According to r2SCAN+rVV10, the reaction Bi (adatom) + Ge (top layer) → Bi (top layer) + Ge (adatom) (incorporation of an adatom) on clean Ge(001) 2×1 (A = 2.56 nm² per surface cell) has a mean Bi–host bond length (Bi as an adatom) of 2.77 Å and a d_avg(Bi–host) for the bonds of top-layer Bi of 2.76 Å.